PET-MAD-S 1.6 (machine-learned potential) gives Pb2O3 (P21/c) (+3.6% uniaxial strain along [100]) an E_strained − E_unstrained of 6.903 meV atom⁻¹ and a uniaxial tensile stress (negative in compression) of 3.880 GPa.

DFT-PBEsol gives CaI2 (Pnnm) (+0.8% uniaxial strain parallel to [010]) an E_strained − E_unstrained of 0.128 meV atom⁻¹ and a uniaxial tensile stress (negative in compression) of 0.129 GPa.

MEAM (force field) predicts that Pt3Al (Pm-3m) (-0.8% biaxial strain in the (001) plane) has an E_strained − E_unstrained of 1.646 meV atom⁻¹ and an average in-plane stress (σxx + σyy)/2 (tensile > 0) of -2.325 GPa.

SevenNet-0 (machine-learned potential) gives IrCo3Si4 (R3) (+1% uniaxial strain parallel to [0001]) an E_strained − E_unstrained of 0.735 meV atom⁻¹ and a uniaxial tensile stress (negative in compression) of 1.986 GPa.

PET-OMat-S (machine-learned potential) predicts that GaAl4P5 (R3m) (+2% biaxial strain in the (0001) plane) has an E_strained − E_unstrained of 9.189 meV atom⁻¹ and an average in-plane stress (σxx + σyy)/2 (tensile > 0) of 3.433 GPa.

MACE-MPA-0 (machine-learned potential) gives TiCoNi2Al2 (P3m1) (+2% biaxial strain in the (0001) plane) an E_strained − E_unstrained of 9.942 meV atom⁻¹ and an average in-plane stress (σxx + σyy)/2 (tensile > 0) of 6.229 GPa.

PET-OMat-S (machine-learned potential) predicts that γ-TiCu (P4/nmm) (+1.5% biaxial strain in the (110) plane, other dimensions held) has an E_strained − E_unstrained of 5.594 meV atom⁻¹ and an average in-plane stress (σxx + σyy)/2 (tensile > 0) of 4.029 GPa.

PET-MAD-S 1.6 (machine-learned potential) predicts that FeNiB2 (Pmn21) (+2.4% biaxial strain parallel to (001), zero out-of-plane strain) has an E_strained − E_unstrained of 15.20 meV atom⁻¹ and an average in-plane stress (σxx + σyy)/2 (tensile > 0) of 12.44 GPa.

PET-MAD-S 1.6 (machine-learned potential) predicts that InGaAsSb (R3m) (+1.5% uniaxial strain parallel to [11-20]) has an E_strained − E_unstrained of 1.513 meV atom⁻¹ and a uniaxial tensile stress (negative in compression) of 1.129 GPa.

DFT-PBE gives Y2Sc3N5 (C2/m) (biaxially strained by +0.75% in the (001) plane) an E_strained − E_unstrained of 1.551 meV atom⁻¹ and an average in-plane stress (σxx + σyy)/2 (tensile > 0) of 2.914 GPa.

DFT-PBEsol gives TaNbV2O10 (P4) ([100]–[001] shear strain: +2.25%) an E_strained − E_unstrained of 0.828 meV atom⁻¹ and a shear stress τ of 0.892 GPa.

DFT-PBEsol gives Pb3SnSeTe3 (P4/mmm) (-1% uniaxial strain along [110]) an E_strained − E_unstrained of 1.460 meV atom⁻¹ and a uniaxial tensile stress (negative in compression) of -1.416 GPa.

SevenNet-0 (machine-learned potential) gives MnFeNi (Cm) (+0.75% uniaxial strain along [010]) an E_strained − E_unstrained of 0.549 meV atom⁻¹ and a uniaxial tensile stress (negative in compression) of 2.122 GPa.

DFT-PBE predicts that ZrNbCN (P4mm) (biaxially strained by -3% in the (001) plane) (remark: doubtful) has an E_strained − E_unstrained of 47.21 meV atom⁻¹.

DFT-PBE predicts that Mg2CdZnSe4 (Pm) (uniaxial strain ∥ [100]: +2%, transverse dimensions constant) has an E_strained − E_unstrained of 2.669 meV atom⁻¹ and a uniaxial tensile stress (negative in compression) of 1.586 GPa.

PET-MAD-S 1.6 (machine-learned potential) gives a sheet of Mo2SSe3 (uniaxially strained in-plane by -1%, normal to a shortest lattice vector) an E_strained − E_unstrained of 1.078 meV atom⁻¹ and a uniaxial stress (tension positive) of -1.087 N/m.

DFT (LDA) predicts that spinel Si3N4 (biaxially strained by +1.5% in the (001) plane) has an E_strained − E_unstrained of 6.693 meV atom⁻¹ and an average in-plane stress (σxx + σyy)/2 (tensile > 0) of 8.697 GPa.

PET-MAD-S 1.6 (machine-learned potential) gives Hf2Ti3N5 (I4/mmm) (+1.5% uniaxial strain parallel to [100]) an E_strained − E_unstrained of 2.316 meV atom⁻¹ and a uniaxial tensile stress (negative in compression) of 4.667 GPa.

PET-OMat-S (machine-learned potential) predicts that SnGeSi10 (Cm) ([001]–[010] shear strain: +2.25%) has an E_strained − E_unstrained of 1.886 meV atom⁻¹ and a shear stress τ of 1.241 GPa.

PET-OMAD-S (machine-learned potential) gives a sheet of Li4OI2 (biaxial in-plane strain ε = +2.25%) an E_strained − E_unstrained of 4.208 meV atom⁻¹ and a mean normal membrane stress (tension positive) of 1.252 N/m.

EAM (force field) predicts that Fe4Pt3Pd (Cmmm) (biaxially strained by -0.5% in the (010) plane) has an E_strained − E_unstrained of 0.574 meV atom⁻¹ and an average in-plane stress (σxx + σyy)/2 (tensile > 0) of -1.417 GPa.

GFN1-xTB (tight binding) predicts that Sn2GeSi (Cm) (+1.6% uniaxial strain along [100]) has an E_strained − E_unstrained of 1.560 meV atom⁻¹ and a uniaxial tensile stress (negative in compression) of 1.116 GPa.

DFT-r2SCAN gives ZnGeAs2 (R3m) (+1.8% shear strain between [1-100] and [0001]) an E_strained − E_unstrained of 0.757 meV atom⁻¹ and a shear stress τ of 0.589 GPa.

DFT-PBE gives a sheet of WTe2 (biaxial in-plane strain ε = +1.6%) an E_strained − E_unstrained of 5.536 meV atom⁻¹ and a mean normal membrane stress (tension positive) of 1.577 N/m.

GFN1-xTB (tight binding) predicts that corundum-type Ga2O3 (+1.2% uniaxial strain parallel to [0001]) has an E_strained − E_unstrained of 0.830 meV atom⁻¹ and a uniaxial tensile stress (negative in compression) of 2.135 GPa.

PBE+D3(BJ) gives 3R-GaSe (biaxially strained by +2% in the (0001) plane) an E_strained − E_unstrained of 6.021 meV atom⁻¹ and an average in-plane stress (σxx + σyy)/2 (tensile > 0) of 2.028 GPa.

r2SCAN+rVV10 gives VTa2NbC4 (Pmm2) (-2.25% uniaxial strain parallel to [100]) an E_strained − E_unstrained of 8.897 meV atom⁻¹ and a uniaxial tensile stress (negative in compression) of -11.50 GPa.

DFT-r2SCAN gives SnSiGe2 (P-4m2) (+3.6% uniaxial strain parallel to [001]) an E_strained − E_unstrained of 8.874 meV atom⁻¹ and a uniaxial tensile stress (negative in compression) of 3.388 GPa.

PET-MAD-S 1.6 (machine-learned potential) gives AlB2N3 (P63mc) (+1% biaxial strain parallel to (0001), zero out-of-plane strain) an E_strained − E_unstrained of 3.333 meV atom⁻¹ and an average in-plane stress (σxx + σyy)/2 (tensile > 0) of 7.050 GPa.

r2SCAN+D3(BJ) gives CdCl2 (R-3m) (biaxially strained by +0.75% in the (0001) plane) an E_strained − E_unstrained of 0.380 meV atom⁻¹ and an average in-plane stress (σxx + σyy)/2 (tensile > 0) of 0.515 GPa.

GFN1-xTB (tight binding) gives Al2PAs (R3m) (biaxially strained by +3% in the (0001) plane) an E_strained − E_unstrained of 16.27 meV atom⁻¹ and an average in-plane stress (σxx + σyy)/2 (tensile > 0) of 3.844 GPa.

SevenNet-l3i5+D3(BJ) (machine-learned potential) gives CaZrO3 (P3m1) (-2% biaxial strain in the (0001) plane) an E_strained − E_unstrained of 10.11 meV atom⁻¹ and an average in-plane stress (σxx + σyy)/2 (tensile > 0) of -6.578 GPa.